Formula & Space group & Functional & D(E$_{F}$) [per eV per atom] \\
\hline
Co$_{4}$YZr & F$\bar{4}$3m, no. 216 & r²SCAN & 0.65 \\